Compound, Case, Theory, Remark, Result
hcp-Ru(0001)/CrB-type-ZrAl(001) interface, "stacking from bottom to top, 8:3 coincidence cell, strain ≤ 2.8%, close-packed rows rotated by 9° from one crystal to the next", LAK + Landauer transport, the same calculation in r2SCAN missed its lab check on sharp joins of pure metals; an idealized interface, "specific resistance 2.63 fΩ m²; electron reflection coefficient R (mean), bottom Ru side incidence 85.7 %; R̄ (incident from the upper ZrAl) 39.4 %; G/A (Landauer) 0.2375 ×10¹⁵ S/m²"
Σ9 (114)[1-10] symmetric tilt grain boundary in CsCl-type RuAl, -, LAK + Landauer transport, the same calculation in r2SCAN missed its lab check on pure metals' clean boundaries, specific resistance 0.843 fΩ m²; R̄ 52.4 %; G/A (Landauer) 0.6219 ×10¹⁵ S/m²
Σ57 (227)[1-10] symmetric tilt grain boundary in CsCl-type IrAl, -, PBEsol + SOC + Landauer transport, the same calculation in r2SCAN missed its lab check on pure metals' clean boundaries; may not be converged, specific resistance 7.17 fΩ m²; R̄ 69.1 %; G/A (Landauer) 0.09629 ×10¹⁵ S/m²
Σ13 (320) twin boundary in B20 CoSi, -, r2SCAN + Landauer transport, "this method missed its lab check on pure metals' clean boundaries; sensitive to the cell, as the crystal has few channels; may not be converged", specific resistance 67.6 fΩ m²; R̄ 81.7 %; G/A (Landauer) 0.01209 ×10¹⁵ S/m²
Σ39 (111) twist grain boundary in fcc Cu, -, LAK + Landauer transport, the same calculation in r2SCAN missed its lab check, specific resistance 0.116 fΩ m²; R̄ 11.5 %; G/A (Landauer) 0.9865 ×10¹⁵ S/m²
the (20-23) twin boundary in WC-type MoP, -, PBEsol + Landauer transport, the same calculation in r2SCAN missed its lab check on pure metals' clean boundaries, specific resistance 1.91 fΩ m²; R̄ 58.2 %; G/A (Landauer) 0.3043 ×10¹⁵ S/m²
CsCl-type RhAl(110)/8 N atoms per nm²/CsCl-type RhAl(110) junction, "layers listed bottom to top, close-packed directions aligned", r2SCAN + Landauer transport, this method missed its lab check on sharp joins of pure metals; an idealized interface, specific resistance 3.40 fΩ m²; R̄ 58.4 %; G/A (Landauer) 0.1720 ×10¹⁵ S/m²
the asymmetric 76° grain boundary (-1 -5 2)/(-1 1 0) in C49 ZrSi2, -, LAK + Landauer transport, the same calculation in r2SCAN missed its lab check on pure metals' clean boundaries, specific resistance 4.50 fΩ m²; mean electron reflectivity seen from the (-1 -5 2) grain 60.7 %; mean electron reflectivity seen from the (-1 1 0) grain 57.7 %; G/A (Landauer) 0.1316 ×10¹⁵ S/m²
70.5° [110] (0 0 1)/(-2 2 1) asymmetric tilt grain boundary in CsCl-type NiAl, -, r2SCAN + Landauer transport, this method missed its lab check on pure metals' clean boundaries, specific resistance 0.730 fΩ m²; mean electron reflectivity seen from the (0 0 1) grain 40.3 %; mean electron reflectivity seen from the (-2 2 1) grain 45.0 %; G/A (Landauer) 0.5839 ×10¹⁵ S/m²
(0001)/(111)-oriented Os(hcp)/Cu(fcc) interface, "stacking from bottom to top, 13:16 coincidence cell, strain ≤ 1.2%, close-packed rows rotated by 14° from one crystal to the next", LAK + Landauer transport, the same calculation in r2SCAN missed its lab check; an idealized interface, "specific resistance 1.51 fΩ m²; electron reflection coefficient R (mean), bottom Os side incidence 69.0 %; mean electron reflection probability for incidence from the upper Cu 61.2 %; G/A (Landauer) 0.4315 ×10¹⁵ S/m²"
the fcc Rh(111) / 14.2 O atoms per nm² / fcc Rh(111) junction, "listed from the bottom up, close-packed rows parallel, the two leads twinned", PBEsol + Landauer transport, the same calculation in r2SCAN missed its lab check on sharp joins of pure metals; an idealized interface; a lower structure may exist, specific resistance 0.581 fΩ m²; R̄ 55.7 %; G/A (Landauer) 0.9595 ×10¹⁵ S/m²
hcp Ru(0001)/7 H atoms per nm²/hcp Ru(0001) junction, "layers listed bottom to top, close-packed directions aligned", r2SCAN + Landauer transport, this method missed its lab check on sharp joins of pure metals; an idealized interface, specific resistance 0.0736 fΩ m²; R̄ 11.0 %; G/A (Landauer) 1.496 ×10¹⁵ S/m²